Computed values

1. BaO6SrTi2 (space group I4mm, No. 107), +3.6% shear strain between [100] and [001]: PBEsol (remark: doubtful: the cells may differ in a second way, such as a distortion that only some of them made, so their differences needn't come from the stated change) effective mass of electrons 0.64 m_0
2. Br6Cs3La (space group Fm-3m, No. 225): SevenNet-l3i5 (machine-learned potential) (remark: without LO-TO splitting) top zone-centre optical mode 163 cm⁻¹
3. ordered Ge0.875Si0.125 (space group P3m1, No. 156), -0.75% uniaxial strain along [11-20]: PBEsol lowest optical phonon frequency at Γ (imaginary shown as negative) 48.03 cm⁻¹
4. ordered CuCl0.5I0.5 (space group P3m1, No. 156): SevenNet-0 (machine-learned potential) B0 47 GPa
5. PbSe (space group I4/mmm, No. 139): MS2 (remark: doubtful) reciprocal of the direction-averaged inverse hole effective mass 0.116 m_0; vs experiment: PbSe (Fm-3m): hole mass = 0.34 m_e (weighted average)
6. ordered Ge0.5Si0.5O2 (space group Cmmm, No. 65), on the lattice of HfSiO4: PBE (remark: doubtful) ⟨ε∞⟩ 4.955
7. Ga2In3NSb4 (space group R3m, No. 160): PET-OMAD-S (machine-learned potential) ΔHf 0.08 eV per atom
8. β-AsLiO5V, -0.75% uniaxial strain along [100]: SevenNet-0 (machine-learned potential) energy relative to the unstrained structure 0.102 meV per atom, uniaxial normal stress (compression negative) -0.382 GPa
9. C4TaZr5 (space group P3m1, No. 156), at 4.5 GPa: r2SCAN volume change -2.937 %
10. ordered AlAs0.5Sb0.5 (space group Cm, No. 8): PBEsol effective mass of electrons 0.10 m_0
11. NiPt3Si4 (space group Pm, No. 6), -1.5% biaxial strain in the (001) plane: MACE-MPA-0 (machine-learned potential) energy relative to the unstrained structure 5.156 meV per atom, average in-plane stress (tensile positive) -3.880 GPa
12. BiSb3Si4O14 (space group R-3m): MACE-MPA-0+D3(BJ) (machine-learned potential) volume per atom 10.7 Å³/atom